Computed values

a free-standing (111) film of 6 cation layers cut from polar orthorhombic (Pca21) Hf0.5Zr0.5O2, polar axis c, Hf and Zr in alternate planes, with 1 × (OH⁻ added on the positive face and H⁺ added on the negative face), doped with 2 N for O and 1 O vacancy per 45 Å² cell, dopants in the outermost cation layer at the polarization's positive face
functional: PBEsol on r2SCAN+rVV10 geometries
remark: not checked against measurements; includes a lasting rearrangement of the host; sensitive to the arrangement of H
change on doping in the vacuum-level step (polarization's positive face minus polarization's negative face): -0.29 eV

a free-standing (010) film of 6 cation layers cut from polar orthorhombic (Pca21) HfO2, polar axis c, 2×1 cell, bare, doped with 2 La for Hf and 1 O vacancy per 53 Å² cell, dopants in the middle layers
functional: r2SCAN+rVV10
remark: not checked against measurements; includes the doped film's leaving its phase; its sign can depend on which middle layer the dopants took
change on doping in the vacuum-level step (face with the higher vacuum level before doping minus face with the lower vacuum level before doping): -1.73 eV